Calculated properties

SrLa2S2F4 (I4/mmm), La-site Ba, site fraction 1/10; DFT (r2SCAN) (remark: doubtful: the moment doesn't fit the electron count, so bands are partly filled on this k-mesh); total spin moment per cell 0.555 Bohr magnetons; maximum local spin moment 0.056 Bohr magnetons
Cd4MnS4Se (I-4), S-site P, 25% P doping; DFT (LDA); total spin moment per cell 4 Bohr magnetons; maximum local spin moment 3.458 Bohr magnetons